Calculated properties

formula & system & theory & result \\
\hline
gas-phase TS for protolytic formation of AlH$_2$(C$_2$H$_5$) from AlH(C$_2$H$_5$)$_2$ and H$_2$ with release of C$_2$H$_6$ & reaction path with 2S+1 = 1 & ωB97X-D3(BJ) & H-C distance (forming bond) 1.50 Å; H-C Mayer bond order (forming bond) 0.27 \\
the transition state of the gas-phase protolysis Ru(C2H5)Cp(CO)2 + CH3SH → Ru(CH3S)Cp(CO)2 + C2H6 & singlet path & ωB97X-D3(BJ) & H-C distance (forming bond) 1.30 Å; H-C Mayer bond order (forming bond) 0.42 \\
gas-phase protolysis MoHCp(CO)3 + CH3OH → MoH(CH3O)(CO)3 + CpH & - & ωB97X-D3(BJ) & H-C distance (new bond in the second product) 1.11 Å; H-C Mayer bond order (new bond in the second product) 0.92 \\
gas-phase TS for protolytic formation of SiHI$_2$CH$_3$ from SiHI(CH$_3$)$_2$ and HI with release of CH$_4$ & reaction path with 2S+1 = 1 & ωB97X-D3(BJ) & H-C distance (forming bond) 1.22 Å; H-C Mayer bond order (forming bond) 0.53 \\
reactant complex (RC) of the protolysis Si(CH$_3$)$_4$(g) + HI(g) → SiI(CH$_3$)$_3$(g) + CH$_4$(g) & S = 0 & ωB97X-D3(BJ) & H-C distance (bond that the reaction forms) 3.17 Å; H-C Mayer bond order (bond that the reaction forms) 0.00 \\
reactant complex (RC) of the protolysis In(CH$_3$)F$_2$(g) + HF(g) → InF$_3$(g) + CH$_4$(g) & S = 0 & ωB97X-D3(BJ) & H-C distance (bond that the reaction forms) 3.78 Å; H-C Mayer bond order (bond that the reaction forms) 0.00 \\